α-cristobalite SiO2(101) with 4.9 single silanols per nm², reaction O-AlMeCl* + O3 → O-AlCl(CH2-OOOH)* (oxidant's insertion; following O-H* + AlMe2Cl → O-AlMeCl* + CH4; the grafted Al is bonded to one O and one OH of the surface), 1.63 nm² cell by transition-state theory on r2SCAN+rVV10 (remark: not checked against measurements; one determinant describes ozone poorly; the saddle may be that of another motion) => log rate (base 10, s⁻¹ per free site) with the gas at 1 Torr as the initial state, at 100 °C 1.0, log rate (base 10, s⁻¹ per free site) with the gas at 1 Torr as the initial state, at 200 °C 1.2, log rate (base 10, s⁻¹ per free site) with the gas at 1 Torr as the initial state, at 300 °C 1.4, log rate (base 10, s⁻¹ per free site) with the gas at 1 Torr as the initial state, at 400 °C 1.5, log10 of the rate coefficient in s⁻¹ for crossing the barrier out of the adsorbed state at 100 °C 6.4, log10 of the rate coefficient in s⁻¹ for crossing the barrier out of the adsorbed state at 200 °C 7.7
H-Ge(111) surface with each top Ge atom singly terminated, etch step (*Ge)SiH(OH)2 + H2O(g) → *GeH + SiH(OH)3(g) (H2O breaking the last Si-Ge back bond), computational cell spanning 1.25 nm² in the surface plane by transition-state theory on HSE06-D3(BJ)//r2SCAN+rVV10 with a CCSD(T) cluster correction (remark: r2SCAN+rVV10 missed its lab check on barriers) => log10 of the rate of passage through the TS in s⁻¹ per free site from the gas-phase reactant at 1 Torr and 25 °C -13.2, log10 of the rate of passage through the TS in s⁻¹ per free site from the gas-phase reactant at 1 Torr and 250 °C -6.6, log10 of the rate of passage through the TS in s⁻¹ per free site from the gas-phase reactant at 1 Torr and 600 °C -3.0, common logarithm of the rate coefficient in s⁻¹ for crossing the barrier from the adsorbed state at 25 °C -8.2, common logarithm of the rate coefficient in s⁻¹ for crossing the barrier from the adsorbed state at 250 °C 0.5, common logarithm of the rate coefficient in s⁻¹ for crossing the barrier from the adsorbed state at 600 °C 5.1